Computed values

We ran RPBE//rev-vdW-DF2 on the dissociation of adsorbed Ir(CH2CHCH2)(CO)3 into adsorbed Ir(CH2CCH2)(CO)3 and H on O-precovered Ir(211) (7.7 O atoms per nm²) (1.82 nm² cell) (remark: an adsorbed state may be short-lived; it may split as it lands; the barrier may be too high, as the path starts above the reactants' lowest state; the reactant is unbound in this method, so this means little) and found that its transition-state energy relative to the adsorbed reactant is 1.03 eV.
We ran r²SCAN+rVV10//rev-vdW-DF2 on SiBr(CH3)2(a) → SiBrCH3(a) + CH3(a) on the tungsten (110) surface (remark: the same calculation in rev-vdW-DF2 missed its lab check) and found that its transition-state energy relative to the adsorbed reactant is 0.43 eV.